1. WLi2O4 (Fd-3m): Boltzmann equation in the hybrid HSE06 average fractional linewidth Γ/ω at T = 300 K from the HSE06 phonon BTE 11.59 %